crystal, space group, case, theory, result
Y2Mg17, R-3m, -, r2SCAN, average Y Bader charge 1.33 e; average Mg Bader charge 0.66 e
NiSnGe, "F-43m, no. 216", -, r2SCAN, mean Bader atomic volume of nickel 14.0 Å3; mean Bader atomic volume of tin 20.2 Å3; mean Bader atomic volume of germanium 19.0 Å3
Pt3Ga2Bi, "Cmcm, no. 63", -, r2SCAN, Drude plasma frequency 5.13 eV; square root of the mean-square Fermi velocity 7.16 ×10⁵ m/s; product of resistivity and mean free path 14.3 ×10⁻¹⁶ Ω m²; smallest principal plasma frequency 4.63 eV; maximum plasma frequency 5.48 eV; resistivity × MFP along the best axis 12.4 ×10⁻¹⁶ Ω m²
SrNi2Ga2, "Fddd, no. 70", -, r2SCAN, density of states at the Fermi level 0.52 per eV per atom
Sr2Pd2Pt, "C2/c, no. 15", -, r2SCAN, shortest Pd–Pt bond length 2.69 Å; shortest Sr–Pd bond length 3.03 Å
C14H8N2O6U, "P-1, no. 2", -, r²SCAN+rVV10 shifted to the HSE06 gap, refractive index at 589 nm in a direction 56° from the a axis 1.60; refractive index at 589 nm in a direction 46° from the a axis 1.99; refractive index n at 47° from [010] (λ = 589 nm) 2.48
Y3SbS6, Cmc21, -, r²SCAN shifted to the HSE06 gap, theoretical E_onset − E_g 0.35 eV; direct absorption onset at α = 10 μm⁻¹ 2.11 eV; maximum theoretical PV efficiency for a 0.5-micrometer-thick absorber (direct absorption only) 19.4 %
Ta2MoO6, "P-31m, no. 162", -, r²SCAN+U, Ta spin moment magnitude (with SOC) 0.17 μB; Mo spin moment magnitude (with SOC) 1.85 μB
Ca3IrAg2, "Cmmm, no. 65", Ir-193 Mossbauer data, r2SCAN, iridium isomer shift referenced to metallic iridium 1.67 mm/s
Y3Ni8Zn, "R3m, no. 160", -, r2SCAN, free-carrier plasma energy without interband screening 2.79 eV; lowest principal unscreened plasma frequency 2.66 eV; lowest bulk plasmon energy 13.51 eV; plasmonic quality factor −ε_1/ε_2 at 633 nm 0.25; solar absorptance α_s (opaque) 39 %; T_lum (film thickness 10 nm) 25 %
GaOF, "P21/c, no. 14", -, r2SCAN, average electron effective mass 0.36 m_e
Sr2PtGe2, C2/m, -, r2SCAN, theoretical band gap with SOC 0.00 eV
Ca2ZnWO6, "C2/m, no. 12", -, r2SCAN, average Ca Bader charge 1.62 e; average Zn Bader charge 1.41 e; average W Bader charge 3.12 e; average O Bader charge -1.30 e
Ti5RhGa6, "Immm, no. 71", -, r2SCAN, free-carrier plasma energy without interband screening 3.01 eV; lowest principal unscreened plasma frequency 2.76 eV; lowest bulk plasmon energy 16.24 eV; plasmonic quality factor −ε_1/ε_2 at 633 nm 0.05; solar absorptance α_s (opaque) 43 %; T_lum (film thickness 10 nm) 25 %
Ca2Ta2O7 (calcium pyrotantalate), "Cmc21, no. 36", -, r²SCAN + spin-orbit coupling, r2SCAN gap with SOC 3.56 eV
Ba6Pd2TlBr3, "C2/m, no. 12", -, r²SCAN+rVV10, mean atomic volume 38.1 Å3/atom